First-principles data

Formula, Symmetry, Case, Functional, Theoretical band gap [eV]
monoclinic Fe₉Ge, C2/m, -, PBEsol+DMFT, 0.00
rhombohedral Na₃LaCl₆(112̄0) surface, R3̄, 14.0 Å thin film, HSE06 hybrid DFT, 5.78